Simulation summary

[r2SCAN+D3(BJ)] orthorhombic LiH3Si2O6 (Fdd2): mean electronic relative permittivity = 2.373, long-wavelength refractive index (mean over directions) = 1.540
[GAM] hexagonal MgCdZnSe3 (P6_3mc) (remark: doubtful): mean electronic relative permittivity = 5.961, long-wavelength refractive index (mean over directions) = 2.442
[PBEsol] orthorhombic Cs2PtI2Br2 (Pmm2): mean electronic relative permittivity = 3.232, long-wavelength refractive index (mean over directions) = 1.798
[PBEsol] orthorhombic Rb4ICl7 (Amm2): mean electronic relative permittivity = 3.364, long-wavelength refractive index (mean over directions) = 1.834
[PBEsol] tetragonal CaZrNbVO8 (I-4m2): mean electronic relative permittivity = 4.541, long-wavelength refractive index (mean over directions) = 2.131, birefringence (extraordinary less ordinary index) = 0.205
[PBEsol] monoclinic ScGaAl2N4 (Pm): mean electronic relative permittivity = 5.562, long-wavelength refractive index (mean over directions) = 2.358
[PBEsol] CsIBr (Cm): mean electronic relative permittivity = 4.132, long-wavelength refractive index (mean over directions) = 2.033
[PBEsol] orthorhombic CdAlInO4 (Imma): mean electronic relative permittivity = 4.471, long-wavelength refractive index (mean over directions) = 2.115
[SG4] monoclinic ScBiSb2Se6 (Cm) (remark: doubtful): mean electronic relative permittivity = 14.85, long-wavelength refractive index (mean over directions) = 3.854
[PBEsol] orthorhombic SrCaY4O8 (Amm2): mean electronic relative permittivity = 4.205, long-wavelength refractive index (mean over directions) = 2.051
[SOGGA] orthorhombic YGe2NbO6 (Amm2): mean electronic relative permittivity = 4.618, long-wavelength refractive index (mean over directions) = 2.149
[PBEsol] CsCuCdSe2 (Cmme): mean electronic relative permittivity = 5.766, long-wavelength refractive index (mean over directions) = 2.401